First-principles data

* 4H-carborundum, boron at the carbon position (B_C), 4H, C(k) site, neutral charge state, 1 unpaired electron, directionally averaged: PBEsol (partly with r2SCAN force constants) + T-matrix and Boltzmann transport (remark: the same calculation in r2SCAN missed its lab check; leaves out scattering by the defect's spin or reorientation; rough, as its electronic state depends on the k-points; the force constants are rough; sensitive to a small gap between the defect's levels) threshold defect concentration (lowering the lattice thermal conductivity at 300 K by 10%) 9.4e+18 cm⁻³, threshold defect concentration (lowering the lattice thermal conductivity at 300 K by 50%) 1.3e+20 cm⁻³